Within r²SCAN, Ga substituting for Al (site 3 of 3) in InAlAsSb in P3m1 (1 in 9) is found to have a cell parameter a of 4.325 Å, a lattice parameter c of 21.38 Å, a ⟨dNN⟩ (dopant site, 4-fold coordination) of 2.606 Å and a change in average atomic volume of -0.087 %.